MgScInSi (Pmmm, no. 47) (on the lattice of MgScInAl) was studied in PBEsol, where its N(E) within ~0.2 eV of E<sub>F</sub> equals 0.475 states/eV per atom, its average band velocity magnitude at E<sub>F</sub> equals 6.013 10⁵ m/s, its free-carrier plasma energy averaged over all directions equals 5.752 eV and its (ρλ)_avg over directions equals 11.14 10⁻¹⁶ Ω m².

CaMg<sub>2</sub>La (Fm-3m, no. 225) was studied in MN12-L, where its N(E) within ~0.2 eV of E<sub>F</sub> equals 0.954 states/eV per atom and its average band velocity magnitude at E<sub>F</sub> equals 3.421 10⁵ m/s.

Ca<sub>2</sub>MgPd<sub>2</sub> (Immm, no. 71) (+2.4% biaxial strain in the (001) plane) was studied in r2SCAN+D3(BJ)-ATM, where its N(E) within ~0.2 eV of E<sub>F</sub> equals 0.404 states/eV per atom, its elastic strain energy equals 9.207 meV per atom and its mean in-plane normal stress in the tension-positive convention equals 2.721 GPa.

Pt<sub>2</sub>IrGe (Fmmm, no. 69) was studied in WC, where its N(E) within ~0.2 eV of E<sub>F</sub> equals 0.668 states/eV per atom.